{"compound": "clean β-Si3N4(0001) surface", "system": "surface N atom (bonded to 2 Si, and to W of the adsorbate; 0.3 Å below the adsorbate-free surface's top heavy atom; one of 2 alike) beside the adsorbed product of the step WF5* → WF4* + F* (earlier: WF6 dissociates at its bond to F), coverage = 0.67/nm2", "method": "r²SCAN on r²SCAN+rVV10 geometries", "remark": "the surface is metastable, as it has a lower form; the product may have lower forms; less sure, as electrons probably drifted into a level that the hole pulls down", "Bader charge of N (with the core hole, counting its charge) [e]": -1.53}
{"compound": "AlN(10-10) with one NH2 adsorbed at each top-layer Al site and one H at each top-layer N site", "system": "N atom (in C3H10AlN2O; bonded to H, N and Al; accepting an H bond from N) of the adsorbed product of the step N-AlMe(OiPr)* + N2H4 → N-Al(OiPr)(NHNH2)* + CH4 (earlier: AlMe2(OiPr) monomer binds at N-H and loses Me as CH4), coverage = 1.08/nm2", "method": "r²SCAN on r²SCAN+rVV10 geometries", "remark": "the product may have lower forms", "Bader charge of N (ground state) [e]": -1.09, "Bader charge of N (with the core hole, counting its charge) [e]": -0.98, "adsorbate's gain of Bader electrons with the core hole (which overstates the charge transfer)": 0.16}